First-principles data

At the r2SCAN level, hexagonal Ti2AlC (P63/mmc) (MAX phase, [0001] uniaxial tension, transverse stresses relaxed) shows a d_min(Ti–Al) at peak stress (neighbor pairs of the unstrained lattice) of 3.43 Å, a d_max(Ti–Al) at peak stress over pairs that are neighbors at zero strain of 3.43 Å, a d_min(Ti–C) at peak stress (neighbor pairs of the unstrained lattice) of 2.12 Å, a d_max(Ti–C) at peak stress over pairs that are neighbors at zero strain of 2.12 Å, a shortest interatomic distance d(Al–Al) at the highest stress for pairs that were neighbours before straining of 2.98 Å and a longest Al–Al bond length at peak stress (bonds as defined in the unstrained crystal) of 2.98 Å.

At the r²SCAN+rVV10 level, the etch step (*O)SiF3 + CH3F(g) → *OCH3 + SiF4(g) (CH3F breaking the last Si-O back bond; once the site has reacted with 2 HF) on a-SiO2 surface at a coverage of 4.1 F nm⁻² (reaction site: Si, initial bonds to F: 1.56, 1.57 and 1.57 Å, to O: 1.60 Å, bond broken: 1.60 Å, cell area: 1.45 nm²) (remark: one patch of a glass that a learned potential made; one site of one small amorphous model; the surface is metastable, as it has a lower form) shows a change in the slab's outward dipole per simulation cell on going from the unreacted surface to the saddle point of 0.65 e Å and a post-reaction outward dipole of the simulation cell minus that of the pre-reaction surface (any gas-phase product excluded) of 0.05 e Å.

According to HSE06 on r²SCAN+rVV10 geometries, layered hexagonal (held flat) AlN with Zn on 16.7% of the cation sites and Si on 16.7% of the cation sites (clamped to the wurtzite phase's (0001) plane at -1% biaxial strain, one quasi-random Al32Zn8Si8N48 cell) (remark: not checked against measurements) has an E_VBM − E_VBM(wurtzite film), aligned at the anions of 0.29 eV and a conduction band minimum relative to that of the wurtzite film, aligned at the anions of 0.06 eV.

According to r2SCAN, an extra Sc atom in amorphous Si2N2O (charge +1, mean over cells' lowest sites) (remark: a learned potential made the glass; the guest binds to a flaw of the glass in some cells) has a total magnetic moment of 0.0 μB.

At the r2SCAN level, Sn impurity in trigonal ditantalum carbide (P-3m1) (rich limits from the elemental reference phases or the onset of spontaneous vacancy formation, neglecting secondary compound phases) (remark: this method missed its lab check) shows an equilibrium activation energy for diffusion by the Ta vacancy mechanism, relative to its most stable site (Ta-rich limit) of 8.53 eV and an equilibrium activation energy Q for diffusion via Ta vacancies in the C-rich limit, measured from its lowest-energy site of 7.43 eV.

According to r²SCAN+rVV10, SF4 on clean monoclinic HfO2(-111) (intact molecule, surface coverage 0.76 nm^-2) (remark: not checked against measurements; at best metastable, as a reacted form is lower in r2SCAN+rVV10) has a binding energy to the surface (negative if bound) of -0.99 eV.

According to r²SCAN with HSE06 band edges, a Rh_Ga center in cubic ordered Ga0.875Al0.125As (F-43m) (ordered compound, not a random alloy, Wyckoff site 4a, 4 × As at d_avg = 2.46 Å) (remark: unreliable, as a larger cell changes the relaxation energy greatly) has a lattice relaxation energy for hole capture by the -1 charge state of 0.10 eV and a mean phonon energy E_ph for capture of a hole by the -1 charge state of 24 meV.

At the PBEsol on r²SCAN geometries level, an interstitial metal impurity, Y, in hydrogenated amorphous Si with 10 at.% H (ensemble mean over amorphous models, lowest-energy site in each) (remark: not checked against measurements; a learned potential made the glass; charge or spin leaves the guest in some cells; this method may prefer other sites; inside a band) shows a trap level E_t − E_v (3+/2+) of -0.07 eV.